First-principles data

With HSE06 hybrid DFT, we obtain for interstitial C in tellurantimony (antimony tritelluride) (each chemical potential set to the energy per atom of the pure element) (remark: an unsure finite-size correction; a lower state may be missing; not checked against measurements) a formation energy with Fermi level in mid gap of 3.34 eV, a most stable charge with Fermi level in mid gap of -2 e and a formation energy with Fermi level at valence band top (charge -2) of 3.77 eV. With HSE06 hybrid DFT, we obtain for Sn substituting for As in zinc-blende aluminium arsenide (each chemical potential set to the energy per atom of the pure element) (remark: not checked against measurements) a formation energy with Fermi level in mid gap of 2.68 eV, a most stable charge with Fermi level in mid gap of -1 e, a formation energy with Fermi level at valence band top (charge +1) of 2.61 eV, a formation energy with Fermi level at valence band top (charge 0) of 2.90 eV and a formation energy with Fermi level at valence band top (charge -1) of 3.73 eV. Calculations on Ge substituting for Si in zirconium orthosilicate (ZrSiO4) in I41/amd, tetragonal (each chemical potential set to the energy per atom of the pure element) with HSE06 hybrid DFT (remark: not checked against measurements) yield a formation energy with Fermi level in mid gap of 3.86 eV, a most stable charge with Fermi level in mid gap of 0.00 e and a formation energy with Fermi level at valence band top (charge 0) of 3.86 eV. With r²SCAN with HSE06 band edges, we obtain for interstitial Li in zinc-blende ZnSe (each chemical potential set to the energy per atom of the pure element) (remark: a lower state may be missing; not checked against measurements) a formation energy with Fermi level in mid gap of -0.96 eV and a most stable charge with Fermi level in mid gap of 1 e. With rev-vdW-DF2 with HSE06 band edges, we obtain for Cd substituting for W in 2H-tungsten disulphide (each chemical potential set to the energy per atom of the pure element) (remark: not checked against measurements) a formation energy with Fermi level in mid gap of 5.30 eV and a most stable charge with Fermi level in mid gap of -1 e. With r²SCAN with HSE06 band edges, we obtain for interstitial F in diamond cubic elemental silicon (each chemical potential set to the energy per atom of the pure element) (remark: a lower state may be missing; not checked against measurements) a formation energy with Fermi level in mid gap of -1.82 eV and a most stable charge with Fermi level in mid gap of 1 e. With rev-vdW-DF2 with HSE06 band edges, we obtain for interstitial O in cubic indium(III) arsenide in F-43m, cubic (each chemical potential set to the energy per atom of the pure element) (remark: a lower state may be missing; not checked against measurements) a formation energy with Fermi level in mid gap of -0.80 eV and a most stable charge with Fermi level in mid gap of 0.00 e. Calculations on Mo substituting for Ga in CuAu-I Ga0.5Al0.5As (ordered alloy, chemical potentials referenced to the elemental phases) with r²SCAN with HSE06 band edges (remark: not checked against measurements) yield a formation energy with Fermi level in mid gap of 2.71 eV and a most stable charge with Fermi level in mid gap of 1 e.